{"compound": "AlB2N3(010) slab", "space_group": "Cm, monoclinic", "system": "4.0 Å film", "method": "HSE06@PBE", "ionization potential (IP) [eV]": 6.11}
{"compound": "BaSrO2(110) slab", "space_group": "P4/mmm, tetragonal", "system": "5.4 Å film", "method": "WC", "ionization potential (IP) [eV]": 2.35}
{"compound": "ZnAsS(010) slab", "space_group": "Pnma, orthorhombic", "system": "3.7 Å film", "method": "GGA-PBEsol", "ionization potential (IP) [eV]": 5.03}
{"compound": "ScAgP2S6", "space_group": "P-31c", "system": "sheet, 2 layers", "method": "HSE06 hybrid DFT", "ionization potential (IP) [eV]": 6.78}